Computed values

compound	case	functional	shortest adsorbate-to-substrate Al–Ni bond distance [Å]	shortest bond from adsorbate Al to surface Al [Å]	shortest adsorbate-to-substrate O–Al bond distance [Å]	shortest adsorbate-to-substrate Cl–Al bond distance [Å]	longest C-C bond length in the adsorbate [Å]	longest Al-O bond length in the adsorbate [Å]
Al(acac)Cl2 adsorbed on Al/Ni-terminated NiAl(110)	acac: acetylacetonate	rev-vdW-DF2	2.34	3.08	1.98	2.34	1.50	2.06